Calculated properties

Formula; Symmetry; System; Functional; Result; experiment
Sn2CGe; Pmn21; N substituting for C, 1 in 8; r²SCAN; DOS within ~0.4 eV of EF 0.130 states/eV per atom; -
CaCl2; Fm-3m; (110) surface, 4.7 Å film; HSEsol; theoretical VBM–CBM gap 6.0 eV; bulk CaCl2 (Pnnm): band gap = 10.5 eV (single crystal, XPS and quantum yield)
Cu3Au-type VPt3; -; (111) surface plane, film thickness 8.9 Å; PET-OMat-S (machine-learned potential); surface energy σ 1.6 J m⁻²; -
InGa3O6; R3; Cd substituting for Ga (site 2 of 3), 1 in 12; DFT-LDA; "total spin moment ms of the cell 1 Bohr magnetons; maximum site-projected spin moment 0.090 Bohr magnetons"; -